Compound & Symmetry & System & Method & Remark & Result \\
\hline
ferroelectric LiTaO$_{3}$ & R3c, rhombohedral & Si interstitial (Si$_\text{i}$) & r2SCAN meta-GGA & - & distance from the Si atom to its nearest neighbour, O (charge +2) 1.65 Å \\
GaMe3 adsorbed on amorphous Al2O3 with 7.2 OH per nm² & - & coverage 0.90 × 10¹⁴ cm⁻², molecular state & r2SCAN+rVV10 & one small patch, and a learned potential made the glass; the surface is metastable, as it has a lower form; a bond of the surface opens & net Bader charge on the adsorbate -0.04 e; vacuum level shift on adsorption 0.52 eV \\
CoH(PF$_{3}$)$_{4}$ on Si-terminated CoSi$_{2}$(111) & - & - & r2SCAN+rVV10//rev-vdW-DF2 & the same calculation in rev-vdW-DF2 missed its lab check on binding energies & harmonic free energy of adsorption at 10 Pa (200 °C) 0.76 eV; harmonic free energy of adsorption at 10 Pa (300 °C) 1.04 eV; harmonic free energy of adsorption at 10 Pa (400 °C) 1.31 eV \\
amorphous In-Ga-Zn oxide (In:Ga:Zn = 4:2:3) & - & O atom (bonded to 2 Ga and 2 Zn at 1.84 to 2.17 Å), defect-free, quenched sample 1 & HSE06 on r2SCAN geometries & such values missed their lab check; a learned potential made the glass & quadrupole coupling C_Q of ¹⁷O -2.69 MHz \\
amorphous mixed oxide of indium, gallium and zinc in the atomic proportions 4:1:1 & - & In atom (bonded to 5 O at 2.04 to 2.26 Å), quenched sample no. 1, free of defects & r2SCAN meta-GGA & such values missed their lab check, which had only other elements; a learned potential made the glass & quadrupole coupling C_Q of ¹¹⁵In 226 MHz; field-gradient asymmetry η 0.72 \\
surface step CH$_{3}$NCH$_{2}$* + O* → CH$_{3}$NCH* + OH* on the (0001) face of ruthenium & - & - & r2SCAN+rVV10//rev-vdW-DF2 & the same calculation in rev-vdW-DF2 missed its lab check & activation barrier from the separately adsorbed reactants 1.32 eV \\
Mo & Im$\bar{3}$m, cubic & vacancy-assisted Rh migration, Mo-site substitutional–vacancy pair, vacancy also on the Mo site & r2SCAN meta-GGA & not checked against measurements & migration barrier (in all three dimensions) 1.33 eV; top of the highest hop in which the guest moves (above the lowest guest-vacancy pair) 0.97 eV; solute-vacancy binding energy (positive if they attract) 0.56 eV \\
m-HfO$_{2}$ & - & W dopant on a Hf site (WHf), charge +1, spin 1/2, about C1 symmetry, nucleus: Hf with 7 O at 2.03 to 2.24 Å, 3.3 Å from the atom with the most spin & HSE06 hybrid DFT & hardly checked against measurements for such a metal; the isotropic part lacks core polarization & isotropic ¹⁷⁷Hf hyperfine coupling a 9.71 MHz; axial ¹⁷⁷Hf hyperfine coupling b (A∥ = a + 2b) 0.47 MHz \\
hydrogen-passivated Si(100)-2×1 surface with one hydrogen atom on each dimer atom & - & etch step (*Si)2(*SiH)Si(OCH3) + H2O(g) → (*Si)2Si(OCH3)(OH) + *SiH2 (H2O breaking the Si-Si dimer bond), simulation box with 1.18 nm² in-plane area & transition-state theory on rev-vdW-DF2//r2SCAN+rVV10 & r2SCAN+rVV10 missed its lab check on barriers & log10 of the rate of crossing the barrier in s⁻¹ (from the gas at 1 Torr, per free site, 25 °C) -14.5; log10 of the rate of crossing the barrier in s⁻¹ (from the gas at 1 Torr, per free site, 250 °C) -7.2; log10 of the rate of crossing the barrier in s⁻¹ (from the gas at 1 Torr, per free site, 600 °C) -3.2; log10 of the rate constant of crossing the barrier in s⁻¹ (from the adsorbed state, 25 °C) -9.3; log10 of the rate constant of crossing the barrier in s⁻¹ (from the adsorbed state, 250 °C) -0.2; log10 of the rate constant of crossing the barrier in s⁻¹ (from the adsorbed state, 600 °C) 4.7 \\
4H-SiC & P63mc & Mg on Si's site, 4H polytype, charge 0, spin 1, on the quasi-cubic site of Si, about Cs symmetry, nucleus: C with 4 Si at 1.88 to 1.90 Å, 2.89 Å from the atom with the most spin, mean of 2 alike & DD-PBE0 on HSE06 geometries & - & isotropic ¹³C hyperfine coupling a 6.34 MHz; axial ¹³C hyperfine coupling b (A∥ = a + 2b) 3.28 MHz; net spin on the atom (in its Voronoi cell) 0.059 electrons \\
C$_{2}$H$_{4}$(ads) → CH$_{2}$CH(ads) + H(ads) on the Ir(211) surface & - & - & optB88-vdW//rev-vdW-DF2 & the same calculation in rev-vdW-DF2 missed its lab check & activation barrier from the adsorbed reactant 0.34 eV; energy of the transition state relative to the gas-phase reactant -1.60 eV \\
wurtzite AlN & - & As dopant on a N site (AsN), charge +1, spin 1/2, about C3v symmetry, nucleus: Al with 4 N at 1.88 to 1.90 Å, 3.61 Å from the atom with the most spin, mean of 6 alike & HSE06 hybrid DFT & the isotropic part lacks core polarization & isotropic ²⁷Al hyperfine coupling a -1.94 MHz; axial ²⁷Al hyperfine coupling b (A∥ = a + 2b) 0.29 MHz \\
amorphous In-Ga oxide (In:Ga = 2:1) & - & O atom (of a hydroxyl; neighbours Ga at 1.91 Å (which has 4 O), Ga at 1.95 Å (5 O); H at 1.016 Å; 1.02 Å from the defect) at interstitial H (charge +1; as a hydroxyl; nearest metals Ga at 2.3 Å, Ga at 2.5 Å, In at 2.7 Å, In at 3.1 Å and In at 3.3 Å) & HSE06 ΔSCF on r2SCAN geometries & a learned potential made the glass; includes a lasting rearrangement of the glass; without the cell's charged background, about 0.2 eV higher per unit of positive charge & core-level O 1s binding-energy shift (relative to its element's mean in the defect-free film) 1.10 eV \\
B-Ta$_{2}$O$_{5}$ & - & Ag interstitial (Ag$_\text{i}$), best-case growth conditions for incorporation, μ_Ag = 0 eV with the elemental standard state as zero & r2SCAN with HSE06 band edges + a hydrogenic model with r2SCAN's band mass & a lower state may be missing; not checked against measurements & formation energy with Fermi level at valence band top (charge 0) 3.94 eV \\
zinc-blende InSb & F$\bar{4}$3m, cubic & Si dopant on a Sb site (SiSb), under the most favourable growth conditions for the dopant, Δμ_Si = 0 eV and Δμ_Sb = -0.41 eV relative to the elemental phases & r2SCAN+rVV10 with HSE06 band edges & an unsure finite-size correction; not checked against measurements & formation energy with Fermi level at valence band top (charge -1) 0.97 eV; formation energy with Fermi level in mid gap 0.79 eV \\
alpha-quartz SiO$_{2}$ & P3$_{2}$21, trigonal & C–vacancy defect pair (CSi–VSi), charge 0, C1 symmetry, local vibrational mode: the 3rd highest of 5, in a phonon gap & r2SCAN meta-GGA & may depend on the cell's size and k-points & share of the mode's kinetic energy (on the defect's O) 0.05; share of the mode's kinetic energy (on a nearby Si, the higher in share of 2 such) 0.03; share of the mode's kinetic energy (on a nearby Si, the lower in share of 2 such) 0.02; angle of the motion from the c axis (for the defect's C) 38 degrees \\